Q: What does LDA give for neutral antisite Sc on the Ga sublattice (site 1 of 2) in Al3Ga2ScN6 (Cm, no. 8) (36-atom supercell, referenced to the pure elements) (remark: doubtful: it includes the strain energy of another functional's geometry)?
A: The formation energy is -2.3 eV.

Q: What does GGA-PBEsol give for ordered In0.5Al0.5S0.75Se0.25 (Pm, no. 6)?
A: The aggregate shear-wave velocity VS is 2.247 km s⁻¹ and the elastic-constant Debye temperature TD is 263.6 K.